First-principles data

The (100) surface plane of Sn2La4O in No. 139 (4.8 Å film) was studied in r2SCAN+D3(BJ)-ATM, where its density of states within about 0.2 eV of the Fermi level equals 1.083 states/eV per atom.

Within rVV10, the (100) surface plane of CoWZrSi2 in No. 119 (7.5 Å film) is found to have a density of states within about 0.2 eV of the Fermi level of 0.841 states/eV per atom, a spin polarisation near the Fermi level of -1.35 % and a largest spin moment on one atom of 0.078 μB.

The (110) surface plane of Ni2B (dinickel boride) in No. 225 (8.5 Å film) was studied in HSE06, where its density of states within about 0.2 eV of the Fermi level equals 0.186 states/eV per atom.

Within PBEsol, the (11-20) surface plane of Pt2YBaP2 in No. 164 (6.2 Å film) is found to have a density of states within about 0.2 eV of the Fermi level of 0.793 states/eV per atom.

Mg6PtAg2 in P-3m1 was studied in mBEEF, where its density of states within about 0.2 eV of the Fermi level equals 0.284 states/eV per atom.

Within PBEsol, the (10-10) surface plane of GaRu3Ti2 in No. 164 (3.7 Å film) (remark: doubtful) is found to have a density of states within about 0.2 eV of the Fermi level of 1.174 states/eV per atom.

The (110) surface plane of AgScLa2 in No. 99 (10.0 Å film) was studied in r2SCAN, where its density of states within about 0.2 eV of the Fermi level equals 1.198 states/eV per atom.

Within WC, the (100) surface plane of Al2Rh2Ca in No. 127 (11.1 Å film) is found to have a density of states within about 0.2 eV of the Fermi level of 0.398 states/eV per atom.

A (100) film of ScAgGa (about 9 Å thick ({11-20} on the underlying hexagonal axes)) was studied in HSE06, where its density of states within about 0.2 eV of the Fermi level equals 0.507 states/eV per atom.

SrZnSn2 in P21/m was studied in PBEsol, where its density of states within about 0.2 eV of the Fermi level equals 0.245 states/eV per atom.

Within PBEsol, a film with its surfaces parallel to the (10-10) planes of Sn3Ni2RhSc3 (about 13 Å thick (on the ordered crystal's own axes), with Ti for the outermost Sc) is found to have a density of states within about 0.2 eV of the Fermi level of 0.665 states/eV per atom, a spin polarisation near the Fermi level of 4.90 % and a largest spin moment on one atom of 0.480 μB.

The (110) surface of Ta2NbWC4 in P4mm (11.1 Å film) was studied in HSE06, where its density of states within about 0.2 eV of the Fermi level equals 0.339 states/eV per atom.

SnNi2U2 in No. 127 was studied in PBEsol+SOC, where its density of states within about 0.2 eV of the Fermi level equals 2.047 states/eV per atom, its largest spin moment on one atom equals 0.673 μB and its largest orbital moment on one atom, in size equals 0.482 μB.

Within TM, the (100) surface plane of AuY in No. 63 (7.4 Å film) is found to have a density of states within about 0.2 eV of the Fermi level of 1.008 states/eV per atom.

Fe2Pt3 in Fdd2 was studied in mBEEF, where its density of states within about 0.2 eV of the Fermi level equals 0.673 states/eV per atom, its spin polarisation near the Fermi level equals -48.05 % and its largest spin moment on one atom equals 3.354 μB.

Within HSE06, a film with its surfaces parallel to the (100) planes of Co2Ge (dicobalt germanide) (about 7 Å thick, with Ir for the outermost Co) is found to have a density of states within about 0.2 eV of the Fermi level of 0.215 states/eV per atom, a spin polarisation near the Fermi level of 17.77 % and a largest spin moment on one atom of 2.104 μB.